- AlB2-type NbB2 (P6/mmm): r2SCAN minimum optical phonon frequency ω_min at the Γ point (imaginary modes negative) 425.0 cm-1
- GaPdSrBa (R3m), at 4 GPa: HSE06 minimum optical phonon frequency ω_min at the Γ point (imaginary modes negative) 60.87 cm-1
- TlAgGeCl6 (P312): PBEsol minimum optical phonon frequency ω_min at the Γ point (imaginary modes negative) 11.66 cm-1
- AuCaSb (P63mc), +2.4% uniaxial strain along [1-100], other dimensions held: PET-OMat-S (machine-learned potential) minimum optical phonon frequency ω_min at the Γ point (imaginary modes negative) 38.75 cm-1
- Al6NP2As3 (P3m1): GFN1-xTB (tight binding) minimum optical phonon frequency ω_min at the Γ point (imaginary modes negative) 34.00 cm-1
- Ca2KRbAs2 (P4mm): PBEsol minimum optical phonon frequency ω_min at the Γ point (imaginary modes negative) 46.47 cm-1, mean high-frequency relative permittivity 5.959, orientationally averaged refractive index in the long-wavelength limit 2.441
- B19 IrMo (Pmma), -2% biaxial strain in the (001) plane: vdW-DF2 minimum optical phonon frequency ω_min at the Γ point (imaginary modes negative) 99.87 cm-1
- Ta5MoN6 (P-6): PBEsol minimum optical phonon frequency ω_min at the Γ point (imaginary modes negative) 145.2 cm-1, phonon-limited basal-plane resistivity at room temperature 58.19 μΩ cm, c-axis resistivity due to electron-phonon scattering at room temperature 61.35 μΩ cm, electron-phonon mass enhancement parameter λ 0.430, mean free path of electrons at room temperature 4.402 nm
- Ba2Cd2O2SeTe (P3m1): r2SCAN minimum optical phonon frequency ω_min at the Γ point (imaginary modes negative) 38.64 cm-1, mean high-frequency relative permittivity 5.204, orientationally averaged refractive index in the long-wavelength limit 2.281
- PbSn2GeSe8 (P2/m): rVV10 minimum optical phonon frequency ω_min at the Γ point (imaginary modes negative) -43.96 cm-1
- CuC2NH2Br (P-1), +2.4% biaxial strain in the (010) plane: r2SCAN+D3(BJ) minimum optical phonon frequency ω_min at the Γ point (imaginary modes negative) 46.27 cm-1
- AgIr2In3 (P4/mmm), on the lattice of Cd3Ir2Ag: PBEsol minimum optical phonon frequency ω_min at the Γ point (imaginary modes negative) 66.51 cm-1
- NaSe2F2 (C2/m): HSE06 minimum optical phonon frequency ω_min at the Γ point (imaginary modes negative) -115.3 cm-1
- rhombohedral Al4C3 (R-3m), +5.4% shear strain between [0001] and [11-20]: PBEsol0 minimum optical phonon frequency ω_min at the Γ point (imaginary modes negative) 168.9 cm-1
- CdBe4S5 (I-4m2): PET-OMAD-S (machine-learned potential) minimum optical phonon frequency ω_min at the Γ point (imaginary modes negative) 66.04 cm-1, orientation-averaged phonon thermal conductivity at room temperature 21.38 W/m-K, lattice thermal conductivity perpendicular to the c axis at room temperature 27.78 W/m-K, isotropic average of the lattice thermal conductivity tensor at room temperature in the absence of isotopic disorder 22.09 W/m-K
- InSiS3 (P-31m): vdW-DF3-opt2 minimum optical phonon frequency ω_min at the Γ point (imaginary modes negative) 47.26 cm-1